Calculated properties

r²SCAN on r²SCAN+rVV10 geometries predicts that a Ti atom (in C3H9O3Ti; bonded to 3 O, and to 2 O of the surface) of the adsorbed product of the step O-H* + Ti(OMe)4 → O-Ti(OMe)3* + MeOH on hydroxylated anatase TiO2(001), with 4.7 terminal OH per nm² (coverage 0.78 per nm²) (remark: the real surface's full reconstruction is left out; the product may have lower forms) has a Bader charge of Ti (ground state) of 2.27 e, a Bader charge of Ti (with the core hole, counting its charge) of 2.06 e and an adsorbate's gain of Bader electrons with the core hole (which overstates the charge transfer) of 0.49.